DFT results

## amorphous In-Ga-Zn oxide (In:Ga:Zn = 5:1:3), O atom (bonded to 3 In and 1 Zn; 3.36 Å from the defect) at an O vacancy holding one H (charge -1; as H on metal; the missing O was bonded to 4 In; nearest metals In at 1.7 Å, In at 1.8 Å, In at 2.2 Å, In at 2.4 Å and Zn at 3.2 Å)
LAK on r²SCAN geometries results
remark: such values missed their lab check; a learned potential made the glass; it may ionize in a larger cell; metals trap two of the electrons, and in HSE06 such forms are almost never as stable as charge +1
¹⁷O quadrupole coupling constant (C_Q): 1.25 MHz

## amorphous mixed oxide of indium, gallium and zinc in the atomic proportions 3:1:1, O atom (bonded to 1 In, 1 Ga and 2 Zn; 2.75 Å from the defect) at an O vacancy with one H 2.7 Å away (charge -1; as H on metal; the missing O was bonded to 2 In and 1 Ga; the metals nearest to the vacant site are In at 1.5 Å, Ga at 1.7 Å, In at 2.9 Å, Zn at 3.2 Å and In at 3.3 Å)
HSE06 on r²SCAN geometries results
remark: such values missed their lab check; a learned potential made the glass; metals trap two of the electrons, and in HSE06 such forms are almost never as stable as charge +1; includes a lasting rearrangement of the glass
¹⁷O quadrupole coupling constant (C_Q): 3.30 MHz

## amorphous In-Ga-Zn oxide (In:Ga:Zn = 1:3:6), O atom (bonded to 1 Ga and 3 Zn; 3.80 Å from the defect) at an O vacancy (charge +2; the missing O was bonded to 1 Ga and 3 Zn; nearest metals Ga at 2.0 Å, Zn at 2.1 Å, Zn at 2.7 Å, Zn at 2.8 Å and Ga at 3.4 Å)
r2SCAN meta-GGA results
remark: such values missed their lab check; a learned potential made the glass; the sign means little, as η is near 1
¹⁷O quadrupole coupling constant (C_Q): 1.29 MHz
EFG asymmetry parameter η: 0.96

## a-In-Ga-O (cation ratio In:Ga = 1:1), O atom (bonded to 2 In and 1 Ga; 3.07 Å from the defect) at interstitial H (charge -1; as a hydroxyl; nearest metals Ga at 2.6 Å, In at 2.6 Å, In at 2.6 Å, Ga at 3.1 Å and In at 3.2 Å)
r2SCAN meta-GGA results
remark: such values missed their lab check; a learned potential made the glass; it may ionize in a larger cell; metals trap two of the electrons, and in HSE06 such forms are almost never as stable as charge +1; includes a lasting rearrangement of the glass
¹⁷O quadrupole coupling constant (C_Q): 5.38 MHz
EFG asymmetry parameter η: 0.07

## a-In-Ga-O (cation ratio In:Ga = 1:2), O atom (bonded to 2 In and 1 Ga; 2.91 Å from the defect) at interstitial H (charge +1; as a hydroxyl; nearest metals Ga at 2.5 Å, In at 2.6 Å, Ga at 2.6 Å, In at 2.7 Å and In at 2.9 Å)
LAK on r²SCAN geometries results
remark: such values missed their lab check; a learned potential made the glass
¹⁷O quadrupole coupling constant (C_Q): 4.18 MHz

## a-In-Zn-O (cation ratio In:Zn = 2:1), O atom (bonded to 4 In; 3.05 Å from the defect) at interstitial H (charge +1; as a hydroxyl; nearest metals Zn at 2.4 Å, In at 2.6 Å, In at 2.8 Å, In at 2.9 Å and In at 3.0 Å)
LAK on r²SCAN geometries results
remark: such values missed their lab check; a learned potential made the glass; the structure isn't a minimum in HSE06
¹⁷O quadrupole coupling constant (C_Q): 3.14 MHz

## amorphous mixed oxide of indium, gallium and zinc in the atomic proportions 2:1:3, O atom (bonded to 1 In and 2 Zn; 2.81 Å from the defect) at interstitial H (charge -1; as a hydroxyl; nearest metals Zn at 2.2 Å, In at 2.4 Å, In at 2.6 Å, Zn at 2.7 Å and Zn at 2.8 Å)
r2SCAN meta-GGA results
remark: such values missed their lab check; a learned potential made the glass; it may ionize in a larger cell; metals trap two of the electrons, and in HSE06 such forms are almost never as stable as charge +1
¹⁷O quadrupole coupling constant (C_Q): 4.03 MHz
EFG asymmetry parameter η: 0.59

## a-Ga-Zn-O (cation ratio Ga:Zn = 1:1), O atom (bonded to 1 Ga and 2 Zn at 1.86 to 2.04 Å), sample 4, generated by quenching, no defect introduced
r²SCAN with semicore states results
remark: such values missed their lab check; a learned potential made the glass
¹⁷O quadrupole coupling constant (C_Q): 4.30 MHz